Simulation summary

Q: What does rev-vdW-DF2 give for Tl2ZrS3 (P21/m)?
A: The magnetization M is 0.00 Bohr magnetons per atom.

Task: estimate the r2SCAN meta-GGA result for Cs2Cd3S4 (Ibam).
Answer: magnetization M 0.00 Bohr magnetons per atom

Task: estimate the DFT (PBEsol) result for tetragonal CsTlTa2O6 (No. 99).
Answer: magnetization M 0.00 Bohr magnetons per atom

Q: What does r2SCAN meta-GGA give for orthorhombic AgGe4P3 (No. 38)?
A: The magnetization M is 0.00 Bohr magnetons per atom.

Q: What does r2SCAN meta-GGA give for Heusler ScNi2Ga?
A: The magnetization M is 0.00 Bohr magnetons per atom.

Task: estimate the r2SCAN meta-GGA result for orthorhombic TcCoSi (No. 62).
Answer: magnetization M 0.00 Bohr magnetons per atom

Q: What does r2SCAN meta-GGA give for rhombohedral Sr2Cu9Ga8 (No. 166)?
A: The magnetization M is 0.00 Bohr magnetons per atom.

Task: estimate the r2SCAN+U result for rhombohedral Ni2CrOsO6 (No. 146) (remark: the magnetic order is undecided).
Answer: magnetization M 0.40 Bohr magnetons per atom

Q: What does DFT (PBE) give for Li4CuAlS4 (P21)?
A: The magnetization M is 0.00 Bohr magnetons per atom.

Task: estimate the r2SCAN meta-GGA result for tetragonal RbSn2Cl5 (No. 140).
Answer: magnetization M 0.00 Bohr magnetons per atom

Task: estimate the r2SCAN meta-GGA result for orthorhombic Gd2Pd5Se2S6 (No. 21).
Answer: magnetization M 0.00 Bohr magnetons per atom

Q: What does r2SCAN+rVV10 give for rhombohedral Cu2TcI6 (No. 148)?
A: The magnetization M is 0.00 Bohr magnetons per atom.

Q: What does r2SCAN meta-GGA give for monoclinic Y2MnIrO6 (No. 14)?
A: The magnetization M is 0.00 Bohr magnetons per atom.

Task: estimate the r2SCAN meta-GGA result for triclinic OsGa2As6 (No. 2).
Answer: magnetization M 0.00 Bohr magnetons per atom

Q: What does r2SCAN meta-GGA give for monoclinic Hg2OF2 (No. 12)?
A: The magnetization M is 0.00 Bohr magnetons per atom.

Task: estimate the r2SCAN+rVV10 result for orthorhombic HgCl (No. 43).
Answer: magnetization M 0.00 Bohr magnetons per atom

Task: estimate the DFT (PBE) result for V3As2 (P4/m).
Answer: magnetization M 0.16 Bohr magnetons per atom

Q: What does r2SCAN meta-GGA give for rhombohedral Mn4Co3Al (No. 160)?
A: The magnetization M is 1.25 Bohr magnetons per atom.

Task: estimate the r2SCAN meta-GGA result for tetragonal BeGa2SnAs4 (No. 82).
Answer: magnetization M 0.00 Bohr magnetons per atom

Task: estimate the r2SCAN+U result for trigonal Na3MoCl6 (No. 163) (remark: the magnetic order is undecided).
Answer: magnetization M 0.30 Bohr magnetons per atom

Task: estimate the PBE0 result for tetragonal CsClO4 (No. 141).
Answer: magnetization M 0.00 Bohr magnetons per atom

Task: estimate the DFT (PBE) result for tetragonal Np3Zr3Ru4Bi2 (No. 123).
Answer: magnetization M 1.05 Bohr magnetons per atom

Q: What does r2SCAN meta-GGA give for hexagonal NaLa2Cu3P3 (No. 194)?
A: The magnetization M is 0.08 Bohr magnetons per atom.

Q: What does r2SCAN meta-GGA give for cubic K2Ge2O3 (No. 199)?
A: The magnetization M is 0.00 Bohr magnetons per atom.

Q: What does r2SCAN meta-GGA give for tetragonal CsNp2O7 (No. 129) (remark: the magnetic order is undecided)?
A: The magnetization M is 0.10 Bohr magnetons per atom.

Q: What does r2SCAN+rVV10 give for orthorhombic NdNbO4 (No. 36) (remark: 4f moments left out)?
A: The magnetization M is 0.00 Bohr magnetons per atom.

Q: What does r2SCAN+rVV10 give for orthorhombic CsNaSr2Cl6 (No. 31)?
A: The magnetization M is 0.00 Bohr magnetons per atom.

Task: estimate the r2SCAN meta-GGA result for orthorhombic VMn2FeB (No. 63).
Answer: magnetization M 0.00 Bohr magnetons per atom

Task: estimate the r2SCAN meta-GGA result for rhombohedral Sm2(O2)3 (No. 167) (remark: 4f moments left out).
Answer: magnetization M 0.00 Bohr magnetons per atom

Q: What does DFT (PBE) give for hexagonal NaVCl3 (No. 182)?
A: The magnetization M is 0.00 Bohr magnetons per atom.

Q: What does r2SCAN+rVV10 give for triclinic Be2ReO5F (No. 2)?
A: The magnetization M is 0.00 Bohr magnetons per atom.

Task: estimate the r2SCAN+rVV10 result for Pb2OI2 (P21/m).
Answer: magnetization M 0.00 Bohr magnetons per atom